Computed values

r2SCAN+rVV10 run on Ti₂VPt (Ama2, orthorhombic) finished: E_form = -0.64 eV atom⁻¹